crystal & symmetry & system & theory & result \\
\hline
LaPtAlO6 & P312 & - & optB88-vdW & formation enthalpy -2.2 eV per atom \\
V2Re7 & P-3m1 & -2.4% biaxial strain in the (0001) plane & LDA (VWN) & average DOS within approximately ±0.2 eV of the Fermi level 0.791 states/eV per atom \\